Q: What does HSE06 hybrid DFT give for Ta on Hf's site next to Zr on Hf's site in HfO2 in Pca21 (remark: some electrons of Ta_Hf–Zr_Hf(-5) may be the host's own; Ta_Hf–Zr_Hf(-5) may not be converged; some electrons of Ta_Hf(-4) may be the host's own)?
A: The E_bind ((Ta(Hf)-Zr(Hf)) (q = -5) formed from Ta(Hf) (q = -4) + Zr(Hf) (q = -1), energy cost of separating the pair) is 0.22 eV.

Task: estimate the PBE0 result for the complex formed by a Ga-on-Hf substitution and a F-on-O substitution (GaHf–FO) in HfZrO4 (HZO) in Pc (ordered alloy) (remark: the host may rearrange around F_O–Ga_Hf(-2)).
Answer: E_bind ((F(O)-Ga(Hf)) (q = -2) formed from F(O) (q = -1) + Ga(Hf) (q = -1), energy cost of separating the pair) 1.11 eV